Calculated properties

r2SCAN predicts that a (010) slab of Mg2MnGaN4 in Pmn2_1 (11.4 Å film) has a highest spin magnetic moment among all atomic sites of 1.705 μ_B.

HSE06 gives a (100) slab of Li3UO4 in I4/mmm (11.1 Å film) a highest spin magnetic moment among all atomic sites of 1.083 μ_B.

rMS-RPBEl gives a (100) slab of Zn2Cr3O8 in C2/m (9.5 Å film) a highest spin magnetic moment among all atomic sites of 2.104 μ_B.

HISS predicts that a (110) slab of HoOH in F-43m (3.7 Å film) has a highest spin magnetic moment among all atomic sites of 3.921 μ_B.